Simulation summary

- Ti8P2Sb5As (Fmm2): SevenNet-0 (machine-learned potential) (remark: doubtful: it relaxed to a cell whose proportions differ from the given one's by over 8%; without LO-TO splitting) highest optical phonon frequency at Γ 314 cm⁻¹
- ordered In₀.₇₅Ga₀.₂₅SbSeTe₂ (#6): rev-vdW-DF2 atomic volume 29.6 Å3/atom
- ZrWNbC₃ (#156): WC (remark: doubtful: it includes the strain energy of another functional's geometry) heat of formation -0.52 eV/atom
- MnCd₂ (#123): PBEsol (remark: not the ground state; without LO-TO splitting) highest optical phonon frequency at Γ 230 cm⁻¹
- ordered Hf₀.₅Ti₀.₅MoO₅ (#2), under uniaxial strain of +2.4% in the [001] direction, other dimensions fixed: PBEsol electron band mass 1.00 m_0
- Li₃AcAs₂ (#164): r2SCAN computed electronic band gap 0.98 eV
- Mn₅Ru (#38): PBEsol atomic volume 10.9 Å3/atom
- Cu₇Ag (#225): r2SCAN heat of formation 0.07 eV/atom
- TaTiCo6 (Pmm2), +1% biaxial strain in the (001) plane: PBEsol+DMFT maximum long-time d-shell magnetic moment in the paramagnetic phase 0.336 Bohr magnetons, instantaneous d-shell moment (maximum over sites) 1.616 Bohr magnetons, ratio of the quasiparticle effective mass to the band mass 1.576
- MnFe₃ (#51): HSE06 net magnetic moment μ 2.93 Bohr magnetons per atom
- Ti₅WCo₄ (#123), under 4 GPa: r2SCAN+SOC atomic volume 13.2 Å3/atom
- ZnPbO₃ (#155), ordered R32 structure with 57% unlike-atom pairs: PBEsol energy per atom referenced to the R3c atomic arrangement 11.88 meV per atom
- K2Cu2CrTe4 (C2/m): PET-OMat-S (machine-learned potential) polycrystalline shear modulus in the Voigt-Reuss-Hill approximation 13.01 GPa, Hill Young's modulus E_H 33.82 GPa, ν_VRH 0.300, polycrystalline longitudinal sound velocity 2.975 km/s, isotropic aggregate V_S 1.590 km/s, elastic-constant Debye temperature T_D 175.1 K
- GeAl2S4 (C2/m): r2SCAN heat of formation -0.89 eV/atom
- B₆As (#166), +0.75% shear deformation between [0001] and [112̄0]: LDA E_strained − E_unstrained 0.286 meV per atom, tangential stress 1.363 GPa
- CsGeO₆Cl (#149), under uniaxial strain of +1.6% in the [112̄0] direction, other dimensions fixed: optB88-vdW (remark: doubtful) orientationally averaged effective hole mass (harmonic average) 6.155 m_0
- Fe4PdPtB4 (P4/m), spins alternating (001) planes: PBEsol net magnetic moment μ 0.00 Bohr magnetons per atom
- ZnRhSi₂ (#129): PBEsol lowest q = 0 optical phonon frequency ν_opt (minus sign if imaginary) 80.54 cm⁻¹
- Fe₂Co₃Ge (#164): SevenNet-l3i5 (machine-learned potential) heat of formation -0.18 eV/atom
- Ag₂TeCl₆ (#148), (112̄0) in-plane biaxial strain of -1%: r2SCAN+D3(BJ) E_strained − E_unstrained 0.631 meV per atom, average in-plane stress (tensile positive) -0.281 GPa
- Pb₂CdSnS₄ (#123): WC electronic density of states near the Fermi level (within about 0.4 eV) 0.050 states/eV per atom
- ZrZn2Sb (I-4m2): PBEsol heat of formation -0.36 eV/atom
- PbCd₃SeTe₃ (#25), (001) in-plane biaxial strain of +0.5%: r2SCAN electron band mass 0.27 m_0
- MnTiVO₄ (#8), (010) in-plane biaxial strain of +1.6%: r2SCAN (remark: doubtful: the average over energy may be far from the value at the Fermi level itself, and can even change the other way) electronic density of states near the Fermi level (within about 0.2 eV) 0.155 states/eV per atom